gaseous AlBr3(CO), name: tribromo(carbonyl)aluminium; binary-encounter-Bethe (BEB) theory on Hartree-Fock orbitals with an ωB97M-V threshold (remark: not checked against measurements); ⟨σ$_{ion}$ v⟩ for Maxwellian electrons at kT_e = 2 eV: 3.8e-16 m³/s; ⟨σ$_{ion}$ v⟩ for Maxwellian electrons at kT_e = 3 eV: 3.5e-15 m³/s; ⟨σ$_{ion}$ v⟩ for Maxwellian electrons at kT_e = 5 eV: 2.4e-14 m³/s; ⟨σ$_{ion}$ v⟩ for Maxwellian electrons at kT_e = 10 eV: 1.2e-13 m³/s
gaseous Sn(vinyl)4, name: tetravinyltin; binary-encounter-Bethe (BEB) theory on Hartree-Fock orbitals with an ωB97M-V threshold (remark: not checked against measurements); ⟨σ$_{ion}$ v⟩ for Maxwellian electrons at kT_e = 2 eV: 8e-16 m³/s; ⟨σ$_{ion}$ v⟩ for Maxwellian electrons at kT_e = 3 eV: 6e-15 m³/s; ⟨σ$_{ion}$ v⟩ for Maxwellian electrons at kT_e = 5 eV: 3.6e-14 m³/s; ⟨σ$_{ion}$ v⟩ for Maxwellian electrons at kT_e = 10 eV: 1.7e-13 m³/s
gaseous MnBr(CO)4, name: bromotetracarbonylmanganese; binary-encounter-Bethe (BEB) theory on Hartree-Fock orbitals with an ωB97M-V threshold (remark: not checked against measurements; its ionization threshold is unsure; Hartree-Fock's electronic state may differ from DFT's); ⟨σ$_{ion}$ v⟩ for Maxwellian electrons at kT_e = 2 eV: 4.2e-16 m³/s; ⟨σ$_{ion}$ v⟩ for Maxwellian electrons at kT_e = 3 eV: 3e-15 m³/s; ⟨σ$_{ion}$ v⟩ for Maxwellian electrons at kT_e = 5 eV: 1.8e-14 m³/s; ⟨σ$_{ion}$ v⟩ for Maxwellian electrons at kT_e = 10 eV: 9.8e-14 m³/s
gaseous SeCl(NEtMe), name: chloro(ethylmethylamido)selenium; binary-encounter-Bethe (BEB) theory on Hartree-Fock orbitals with an ωB97M-V threshold (remark: not checked against measurements); ⟨σ$_{ion}$ v⟩ for Maxwellian electrons at kT_e = 2 eV: 5.3e-16 m³/s; ⟨σ$_{ion}$ v⟩ for Maxwellian electrons at kT_e = 3 eV: 3.8e-15 m³/s; ⟨σ$_{ion}$ v⟩ for Maxwellian electrons at kT_e = 5 eV: 2.4e-14 m³/s; ⟨σ$_{ion}$ v⟩ for Maxwellian electrons at kT_e = 10 eV: 1.2e-13 m³/s
gaseous CHF2CF2CH2F, name: 1,1,2,2,3-pentafluoropropane; binary-encounter-Bethe (BEB) theory on Hartree-Fock orbitals with an ωB97M-V threshold (remark: not checked against measurements; its ionization threshold is unsure); ⟨σ$_{ion}$ v⟩ for Maxwellian electrons at kT_e = 2 eV: 2.4e-17 m³/s; ⟨σ$_{ion}$ v⟩ for Maxwellian electrons at kT_e = 3 eV: 3.5e-16 m³/s; ⟨σ$_{ion}$ v⟩ for Maxwellian electrons at kT_e = 5 eV: 4.1e-15 m³/s; ⟨σ$_{ion}$ v⟩ for Maxwellian electrons at kT_e = 10 eV: 3.6e-14 m³/s
gaseous MgCl(OiPr), name: chloro(isopropoxo)magnesium; binary-encounter-Bethe (BEB) theory on Hartree-Fock orbitals with an ωB97M-V threshold (remark: not checked against measurements); ⟨σ$_{ion}$ v⟩ for Maxwellian electrons at kT_e = 2 eV: 3.6e-16 m³/s; ⟨σ$_{ion}$ v⟩ for Maxwellian electrons at kT_e = 3 eV: 3e-15 m³/s; ⟨σ$_{ion}$ v⟩ for Maxwellian electrons at kT_e = 5 eV: 2e-14 m³/s; ⟨σ$_{ion}$ v⟩ for Maxwellian electrons at kT_e = 10 eV: 1.1e-13 m³/s
gaseous InMe3(NH3), name: amminetrimethylindium; binary-encounter-Bethe (BEB) theory on Hartree-Fock orbitals with an ωB97M-V threshold (remark: not checked against measurements); ⟨σ$_{ion}$ v⟩ for Maxwellian electrons at kT_e = 2 eV: 7.4e-16 m³/s; ⟨σ$_{ion}$ v⟩ for Maxwellian electrons at kT_e = 3 eV: 4.8e-15 m³/s; ⟨σ$_{ion}$ v⟩ for Maxwellian electrons at kT_e = 5 eV: 2.6e-14 m³/s; ⟨σ$_{ion}$ v⟩ for Maxwellian electrons at kT_e = 10 eV: 1.2e-13 m³/s
gaseous MgH(OiPr), name: hydrido(isopropoxo)magnesium; binary-encounter-Bethe (BEB) theory on Hartree-Fock orbitals with an ωB97M-V threshold (remark: not checked against measurements); ⟨σ$_{ion}$ v⟩ for Maxwellian electrons at kT_e = 2 eV: 4.2e-16 m³/s; ⟨σ$_{ion}$ v⟩ for Maxwellian electrons at kT_e = 3 eV: 3.2e-15 m³/s; ⟨σ$_{ion}$ v⟩ for Maxwellian electrons at kT_e = 5 eV: 1.9e-14 m³/s; ⟨σ$_{ion}$ v⟩ for Maxwellian electrons at kT_e = 10 eV: 9.6e-14 m³/s
gaseous RuF2(NH2), name: amidodifluororuthenium; binary-encounter-Bethe (BEB) theory on Hartree-Fock orbitals with an ωB97M-V threshold (remark: not checked against measurements; Hartree-Fock's electronic state may differ from DFT's; a ground state's spin is unsure); ⟨σ$_{ion}$ v⟩ for Maxwellian electrons at kT_e = 2 eV: 1e-16 m³/s; ⟨σ$_{ion}$ v⟩ for Maxwellian electrons at kT_e = 3 eV: 9.3e-16 m³/s; ⟨σ$_{ion}$ v⟩ for Maxwellian electrons at kT_e = 5 eV: 7.2e-15 m³/s; ⟨σ$_{ion}$ v⟩ for Maxwellian electrons at kT_e = 10 eV: 4.5e-14 m³/s
gaseous CoO2, name: cobalt dioxide; binary-encounter-Bethe (BEB) theory on Hartree-Fock orbitals with an ωB97M-V threshold (remark: not checked against measurements; its ionization threshold is unsure; Hartree-Fock's electronic state may differ from DFT's; a ground state's spin is unsure; spin-contaminated); ⟨σ$_{ion}$ v⟩ for Maxwellian electrons at kT_e = 2 eV: 4.7e-17 m³/s; ⟨σ$_{ion}$ v⟩ for Maxwellian electrons at kT_e = 3 eV: 5.1e-16 m³/s; ⟨σ$_{ion}$ v⟩ for Maxwellian electrons at kT_e = 5 eV: 4.3e-15 m³/s; ⟨σ$_{ion}$ v⟩ for Maxwellian electrons at kT_e = 10 eV: 2.7e-14 m³/s
gaseous InH2Et, name: ethyldihydridoindium; binary-encounter-Bethe (BEB) theory on Hartree-Fock orbitals with an ωB97M-V threshold (remark: not checked against measurements); ⟨σ$_{ion}$ v⟩ for Maxwellian electrons at kT_e = 2 eV: 3.3e-16 m³/s; ⟨σ$_{ion}$ v⟩ for Maxwellian electrons at kT_e = 3 eV: 2.5e-15 m³/s; ⟨σ$_{ion}$ v⟩ for Maxwellian electrons at kT_e = 5 eV: 1.5e-14 m³/s; ⟨σ$_{ion}$ v⟩ for Maxwellian electrons at kT_e = 10 eV: 7.6e-14 m³/s
gaseous Ta(vinyl)Cl4, name: tetrachloro(vinyl)tantalum; binary-encounter-Bethe (BEB) theory on Hartree-Fock orbitals with an ωB97M-V threshold (remark: not checked against measurements; Hartree-Fock's electronic state may differ from DFT's); ⟨σ$_{ion}$ v⟩ for Maxwellian electrons at kT_e = 2 eV: 2.9e-16 m³/s; ⟨σ$_{ion}$ v⟩ for Maxwellian electrons at kT_e = 3 eV: 3e-15 m³/s; ⟨σ$_{ion}$ v⟩ for Maxwellian electrons at kT_e = 5 eV: 2.3e-14 m³/s; ⟨σ$_{ion}$ v⟩ for Maxwellian electrons at kT_e = 10 eV: 1.3e-13 m³/s
gaseous SnH2(C2H4), name: (ethylene)dihydridotin; binary-encounter-Bethe (BEB) theory on Hartree-Fock orbitals with an ωB97M-V threshold (remark: not checked against measurements); ⟨σ$_{ion}$ v⟩ for Maxwellian electrons at kT_e = 2 eV: 8.6e-16 m³/s; ⟨σ$_{ion}$ v⟩ for Maxwellian electrons at kT_e = 3 eV: 4.9e-15 m³/s; ⟨σ$_{ion}$ v⟩ for Maxwellian electrons at kT_e = 5 eV: 2.4e-14 m³/s; ⟨σ$_{ion}$ v⟩ for Maxwellian electrons at kT_e = 10 eV: 9.6e-14 m³/s
gaseous WMe4, name: tetramethyltungsten; binary-encounter-Bethe (BEB) theory on Hartree-Fock orbitals with an ωB97M-V threshold (remark: not checked against measurements; Hartree-Fock's electronic state may differ from DFT's); ⟨σ$_{ion}$ v⟩ for Maxwellian electrons at kT_e = 2 eV: 9.9e-16 m³/s; ⟨σ$_{ion}$ v⟩ for Maxwellian electrons at kT_e = 3 eV: 5.5e-15 m³/s; ⟨σ$_{ion}$ v⟩ for Maxwellian electrons at kT_e = 5 eV: 2.9e-14 m³/s; ⟨σ$_{ion}$ v⟩ for Maxwellian electrons at kT_e = 10 eV: 1.4e-13 m³/s
gaseous GeBr4, name: germanium tetrabromide; binary-encounter-Bethe (BEB) theory on Hartree-Fock orbitals with an ωB97M-V threshold (remark: not checked against measurements); ⟨σ$_{ion}$ v⟩ for Maxwellian electrons at kT_e = 2 eV: 4.4e-16 m³/s; ⟨σ$_{ion}$ v⟩ for Maxwellian electrons at kT_e = 3 eV: 4e-15 m³/s; ⟨σ$_{ion}$ v⟩ for Maxwellian electrons at kT_e = 5 eV: 2.8e-14 m³/s; ⟨σ$_{ion}$ v⟩ for Maxwellian electrons at kT_e = 10 eV: 1.4e-13 m³/s
gaseous B(CF3)Cl2, name: dichloro(trifluoromethyl)borane; binary-encounter-Bethe (BEB) theory on Hartree-Fock orbitals with an ωB97M-V threshold (remark: not checked against measurements); ⟨σ$_{ion}$ v⟩ for Maxwellian electrons at kT_e = 2 eV: 6.8e-17 m³/s; ⟨σ$_{ion}$ v⟩ for Maxwellian electrons at kT_e = 3 eV: 8.6e-16 m³/s; ⟨σ$_{ion}$ v⟩ for Maxwellian electrons at kT_e = 5 eV: 8e-15 m³/s; ⟨σ$_{ion}$ v⟩ for Maxwellian electrons at kT_e = 10 eV: 5.5e-14 m³/s
gaseous ZrMe4, name: tetramethylzirconium; binary-encounter-Bethe (BEB) theory on Hartree-Fock orbitals with an ωB97M-V threshold (remark: not checked against measurements; Hartree-Fock's electronic state may differ from DFT's); ⟨σ$_{ion}$ v⟩ for Maxwellian electrons at kT_e = 2 eV: 6.2e-16 m³/s; ⟨σ$_{ion}$ v⟩ for Maxwellian electrons at kT_e = 3 eV: 4.5e-15 m³/s; ⟨σ$_{ion}$ v⟩ for Maxwellian electrons at kT_e = 5 eV: 2.7e-14 m³/s; ⟨σ$_{ion}$ v⟩ for Maxwellian electrons at kT_e = 10 eV: 1.3e-13 m³/s
gaseous IrI(CO)3, name: tricarbonyliodoiridium; binary-encounter-Bethe (BEB) theory on Hartree-Fock orbitals with an ωB97M-V threshold (remark: not checked against measurements; Hartree-Fock's electronic state may differ from DFT's); ⟨σ$_{ion}$ v⟩ for Maxwellian electrons at kT_e = 2 eV: 7.8e-16 m³/s; ⟨σ$_{ion}$ v⟩ for Maxwellian electrons at kT_e = 3 eV: 5.1e-15 m³/s; ⟨σ$_{ion}$ v⟩ for Maxwellian electrons at kT_e = 5 eV: 2.8e-14 m³/s; ⟨σ$_{ion}$ v⟩ for Maxwellian electrons at kT_e = 10 eV: 1.3e-13 m³/s
gaseous i-C3F7, name: heptafluoroisopropyl radical; binary-encounter-Bethe (BEB) theory on Hartree-Fock orbitals with an ωB97M-V threshold (remark: not checked against measurements); ⟨σ$_{ion}$ v⟩ for Maxwellian electrons at kT_e = 2 eV: 2.8e-17 m³/s; ⟨σ$_{ion}$ v⟩ for Maxwellian electrons at kT_e = 3 eV: 3.2e-16 m³/s; ⟨σ$_{ion}$ v⟩ for Maxwellian electrons at kT_e = 5 eV: 3.5e-15 m³/s; ⟨σ$_{ion}$ v⟩ for Maxwellian electrons at kT_e = 10 eV: 3.2e-14 m³/s
gaseous SnMe3(dmp), name: (3-dimethylaminopropyl)trimethyltin; binary-encounter-Bethe (BEB) theory on Hartree-Fock orbitals with an ωB97M-V threshold (remark: not checked against measurements); ⟨σ$_{ion}$ v⟩ for Maxwellian electrons at kT_e = 2 eV: 7.7e-16 m³/s; ⟨σ$_{ion}$ v⟩ for Maxwellian electrons at kT_e = 3 eV: 5.8e-15 m³/s; ⟨σ$_{ion}$ v⟩ for Maxwellian electrons at kT_e = 5 eV: 3.7e-14 m³/s; ⟨σ$_{ion}$ v⟩ for Maxwellian electrons at kT_e = 10 eV: 1.9e-13 m³/s
gaseous SeH(OMe), name: hydrido(methoxo)selenium; binary-encounter-Bethe (BEB) theory on Hartree-Fock orbitals with an ωB97M-V threshold (remark: not checked against measurements); ⟨σ$_{ion}$ v⟩ for Maxwellian electrons at kT_e = 2 eV: 3e-16 m³/s; ⟨σ$_{ion}$ v⟩ for Maxwellian electrons at kT_e = 3 eV: 2.1e-15 m³/s; ⟨σ$_{ion}$ v⟩ for Maxwellian electrons at kT_e = 5 eV: 1.2e-14 m³/s; ⟨σ$_{ion}$ v⟩ for Maxwellian electrons at kT_e = 10 eV: 6.1e-14 m³/s
gaseous TaCl4(OAc), name: (acetato)tetrachlorotantalum; binary-encounter-Bethe (BEB) theory on Hartree-Fock orbitals with an ωB97M-V threshold (remark: not checked against measurements; Hartree-Fock's electronic state may differ from DFT's); ⟨σ$_{ion}$ v⟩ for Maxwellian electrons at kT_e = 2 eV: 2.2e-16 m³/s; ⟨σ$_{ion}$ v⟩ for Maxwellian electrons at kT_e = 3 eV: 2.5e-15 m³/s; ⟨σ$_{ion}$ v⟩ for Maxwellian electrons at kT_e = 5 eV: 2.1e-14 m³/s; ⟨σ$_{ion}$ v⟩ for Maxwellian electrons at kT_e = 10 eV: 1.3e-13 m³/s
gaseous W(OH)2, name: dihydroxotungsten; binary-encounter-Bethe (BEB) theory on Hartree-Fock orbitals with an ωB97M-V threshold (remark: not checked against measurements; Hartree-Fock's electronic state may differ from DFT's; a ground state's spin is unsure); ⟨σ$_{ion}$ v⟩ for Maxwellian electrons at kT_e = 2 eV: 7.6e-16 m³/s; ⟨σ$_{ion}$ v⟩ for Maxwellian electrons at kT_e = 3 eV: 3.9e-15 m³/s; ⟨σ$_{ion}$ v⟩ for Maxwellian electrons at kT_e = 5 eV: 1.8e-14 m³/s; ⟨σ$_{ion}$ v⟩ for Maxwellian electrons at kT_e = 10 eV: 7.3e-14 m³/s
gaseous ZrO(OH), name: hydroxooxozirconium; binary-encounter-Bethe (BEB) theory on Hartree-Fock orbitals with an ωB97M-V threshold (remark: not checked against measurements; Hartree-Fock's electronic state may differ from DFT's); ⟨σ$_{ion}$ v⟩ for Maxwellian electrons at kT_e = 2 eV: 9.7e-16 m³/s; ⟨σ$_{ion}$ v⟩ for Maxwellian electrons at kT_e = 3 eV: 4.3e-15 m³/s; ⟨σ$_{ion}$ v⟩ for Maxwellian electrons at kT_e = 5 eV: 1.8e-14 m³/s; ⟨σ$_{ion}$ v⟩ for Maxwellian electrons at kT_e = 10 eV: 6.7e-14 m³/s